{"compound": "chlorine substituting for copper at the coincidence interface between Al-terminated θ-CuAl2(001) and N-terminated WC-type TaN(0001)", "system": "solute on an Cu site 3.3 Å from the interface, one per 1.08 nm², 3:15 cell match, 15° rotation, TaN strain 0.1% and -3.7%", "method": "DFT-r2SCAN", "remark": "not checked against measurements; an idealized interface, with no sites tried inside the TaN", "segregation energy from its most stable form, off the lattice sites beside an empty Cu site, in bulk CuAl2 (negative if bound) [eV]": -0.80}